DFT results

Q: What does GGA-PBE give for breithauptite (nickel antimonide) (#194)?
A: The lattice constant a is 3.965 Å, the lattice constant c is 5.155 Å, the density is 8.540 g/cm³, the mean distance to the nearest neighbour is 2.602 Å and the shortest distance from Ni to another atom is 2.578 Å.
When NiSb (P63/mmc) is measured, a = 3.92, c = 5.11 Å (NiAs type) and the density is 8.74 g/cm³ (breithauptite, X-ray density).

Task: estimate the GGA-PBEsol result for Nb2S5 (I4/mmm) (at 4 GPa).
Answer: lattice constant a 6.449 Å, lattice constant c 10.38 Å, density 2.663 g/cm³, mean distance to the nearest neighbour 2.267 Å and shortest distance from Nb to another atom 2.207 Å